Simulation summary

| formula | symmetry | functional | bulk modulus [GPa] |
|---|---|---|---|
| cubic Ga₆Na₄Pt₇ | Im3̄m | r²SCAN | 109 |